- Si(100)-2×1:H, with a single H on every dimer atom, reaction MoO2(acac)2 → MoC10H14O5* + O* (MoO2(acac)2 = bis(acetylacetonato)dioxomolybdenum), 2.36 nm² slab cell, gas phase at 10 Pa: transition-state theory on rev-vdW-DF2//r²SCAN+rVV10 (remark: this method missed its lab check on sticking probabilities; other bonds change too) log10(k$_{rev}$/s⁻¹) at 250 °C 1.3
- pristine TiN(100), reaction Mo(CO)6 → Mo(CO)5* + CO* at a full inhibitor layer of trimethoxy(phenyl)silane (bound by SiPh(OMe)3 → SiC8H11O2* + CH3O*; 1.1 per nm²), 1.78 nm² slab cell, gas phase at 10 Pa: transition-state theory on optB88-vdW//r²SCAN+rVV10 (remark: not checked against measurements; from a constrained structure, not a true saddle; with estimated vibrations) log10(k$_{rev}$/s⁻¹) at 250 °C 8.2, log10(r$_{fwd}$ / s⁻¹) per site at 250 °C, reverse reaction neglected 4.2
- pristine Co(0001), reaction C2H3O2* + H2 → AcOH + H* at a full inhibitor layer of acetic acid (bound by AcOH → C2H3O2* + ½ H2; 6.8 per nm²), 1.47 nm² slab cell, gas phase at 10 Pa: transition-state theory on optB88-vdW//r²SCAN+rVV10 (remark: r2SCAN+rVV10 missed its lab check on layers' densities and losses) log10(k$_{rev}$/s⁻¹) at 250 °C 9.4, log10 of the fraction of impinging molecules that react at 250 °C -6.0
- pristine Ru(0001), reaction [C2H2O2]H* + RuO4 → [C2H2O2]ORuO2(OH)* at a full inhibitor layer of acetic acid (bound by AcOH → C2H3O2* + ½ H2; 7.6 per nm²), 1.57 nm² slab cell, gas phase at 10 Pa: transition-state theory on optB88-vdW//r²SCAN+rVV10 (remark: not checked against measurements; each molecule is taken to wait as the bound ion; from a constrained structure, not a true saddle; with estimated vibrations) log10(k$_{rev}$/s⁻¹) at 250 °C 1.2
- pristine W(110), reaction [C3H2N2]H* + MoCl5 → [C3H2N2]MoCl4* + HCl at a full inhibitor layer of imidazole (bound by imidazole → C3H3N2* + ½ H2; 6.1 per nm²), 1.48 nm² slab cell, gas phase at 10 Pa: transition-state theory on optB88-vdW//r²SCAN+rVV10 (remark: not checked against measurements; each molecule is taken to wait as the bound ion; from a constrained structure, not a true saddle; with estimated vibrations) log10(k$_{rev}$/s⁻¹) at 400 °C 5.4, log10 of the fraction of impinging molecules that react at 400 °C -1.4
- amorphous Al$_2$O$_3$ surface bearing 7.2 OH groups per nm², reaction O-[C8H11O2Si]* + MoCl5 → O-MoCl4* + [C8H11O2Si]Cl at a full inhibitor layer of trimethoxy(phenyl)silane (bound by SiPh(OMe)3 + H* → SiC8H11O2* + CH4O; 1.8 per nm²), 1.11 nm² slab cell, gas phase at 10 Pa: transition-state theory on optB88-vdW//r²SCAN+rVV10 (remark: not checked against measurements; a product has no bond to the surface, and might desorb; an unconfirmed saddle; one patch of a glass that a learned potential made; the slab has a lower form; with estimated vibrations) log10(k$_{rev}$/s⁻¹) at 400 °C 4.9
- amorphous HfO$_2$ surface bearing 6.7 OH groups per nm², reaction Hf(NEtMe)4 → HfC12H32N4(H)* (in which the surface's O-H bond parts, with what it took from the surface in brackets; Hf(NEtMe)4 = tetrakis(ethylmethylamido)hafnium) at a full inhibitor layer of (dimethylamino)trimethylsilane (bound by SiMe3(NMe2) + H* → SiC3H9* + C2H7N; 2.5 per nm²), 1.19 nm² slab cell, gas phase at 10 Pa: transition-state theory on r²SCAN+rVV10 (remark: not checked against measurements; a product has no bond to the surface, and might desorb; an unconfirmed saddle; one patch of a glass that a learned potential made; with estimated vibrations) log10(k$_{rev}$/s⁻¹) at 250 °C 12.6
- pristine Cu(111), reaction Co(iPr-amd)2 → C16H33CoN4* + H* (by C-H scission; Co(iPr-amd)2 = bis(N,N'-diisopropylacetamidinato)cobalt), 1.48 nm² slab cell, gas phase at 10 Pa: transition-state theory on r²SCAN+rVV10 (remark: this method missed its lab check on sticking probabilities; a lower, reacted state exists) log10(k$_{rev}$/s⁻¹) at 250 °C 7.7, log10 of the fraction of impinging molecules that react at 250 °C 0.0
- (0001) facet of hexagonal La$_2$O$_3$ bearing 10.0 hydroxyl (OH) groups per square nanometer, reaction O-H* + HfCl4 → O-HfCl3* + HCl, 1.20 nm² slab cell, gas phase at 10 Pa: transition-state theory on r²SCAN+rVV10 (remark: this method missed its lab check on sticking probabilities; a higher saddle may lie on the way; other bonds change too; the saddle may be that of another motion; the slab has a lower form; the surface has many forms, and lower ones may exist) log10(k$_{rev}$/s⁻¹) at 250 °C 10.8
- bare Mo(110), reaction C3H9Si* → CH3* + C2H6Si* at a full inhibitor layer of chlorotrimethylsilane (bound by SiMe3Cl → SiC3H9* + Cl*; 2.0 per nm²), 1.54 nm² cell: transition-state theory on rev-vdW-DF2//r²SCAN+rVV10 (remark: r2SCAN+rVV10 missed its lab check on layers' densities and losses; the products may lie far above their lowest places; with estimated vibrations) log10(k$_{rev}$/s⁻¹) at 250 °C 9.7
- amorphous-like RuO$_2$ layer on Ru(0001) with 3.8 surface OH per nm² (modelling Ru's native oxide), reaction AlMe2(OiPr) → AlMe(OiPr)* + Me* (AlMe2(OiPr) = isopropoxodimethylaluminium), 1.57 nm² slab cell, gas phase at 10 Pa: transition-state theory on rev-vdW-DF2//r²SCAN+rVV10 (remark: this method missed its lab check on sticking probabilities; a higher saddle may lie on the way; a lower, reacted state exists; a structure isn't fully relaxed; its electronic state is in doubt; one patch of a glass that a learned potential made; the reference surface relaxed to a lower form) log10(k$_{rev}$/s⁻¹) at 250 °C 7.9
- non-crystalline Si$_3$N$_4$ with 4.3 surface NH$_2$ and 4.3 surface NH per square nanometer, reaction [C2H4S2]H* + Ru(EtCp)2 → [C2H4S2]Ru(EtCp)* + EtCpH (Ru(EtCp)2 = bis(ethylcyclopentadienyl)ruthenium) at a full inhibitor layer of 1,2-ethanedithiol (bound by ethanedithiol + NH2* → C2H5S2* + NH3; 3.4 per nm²), 1.16 nm² slab cell, gas phase at 10 Pa: transition-state theory on rev-vdW-DF2//r²SCAN+rVV10 (remark: not checked against measurements; its edge-sharing tetrahedra may be unusually reactive; one patch of a glass that a learned potential made; the reference layer relaxed to a lower form; the slab has a lower form; with estimated vibrations) log10(k$_{rev}$/s⁻¹) at 250 °C 4.6, log10 of the fraction of impinging molecules that react at 250 °C -13.7
- amorphous SiO$_2$ surface bearing 4.1 OH groups per nm², reaction O-H* + Ru(acac)2(CO)2 → O-Ru(acac)(CO)2* + Hacac (Ru(acac)2(CO)2 = bis(acetylacetonato)dicarbonylruthenium) at a full inhibitor layer of (dimethylamino)trimethylsilane (bound by SiMe3(NMe2) + H* → SiC3H9* + C2H7N; 2.8 per nm²), less one molecule per cell,, 1.45 nm² slab cell, gas phase at 10 Pa: transition-state theory on optB88-vdW//r²SCAN+rVV10 (remark: not checked against measurements; from a constrained structure, not a true saddle; one patch of a glass that a learned potential made; the slab has a lower form; the top may be a constrained point on the way into the layer; with estimated vibrations) log10(k$_{rev}$/s⁻¹) at 250 °C 11.2, log10 of the fraction of impinging molecules that react at 250 °C -8.7
- native cobalt oxide, modelled as wurtzite CoO(0001) with 5.7 bridging OH/nm², reaction C3H9OSi* + H2O → C3H10OSi + OH* at a full inhibitor layer of (dimethylamino)trimethylsilane (bound by SiMe3(NMe2) + H* → SiC3H9* + C2H7N; 2.8 per nm²), 1.40 nm² slab cell, gas phase at 10 Pa: transition-state theory on rev-vdW-DF2//r²SCAN+rVV10 (remark: r2SCAN+rVV10 missed its lab check on layers' densities and losses; a higher saddle may lie on the way; the saddle may be that of another motion; the top comes before the co-reactant splits; this method nearly closes the oxide's gap) log10(k$_{rev}$/s⁻¹) at 250 °C 7.4, log10 of the fraction of impinging molecules that react at 250 °C -8.1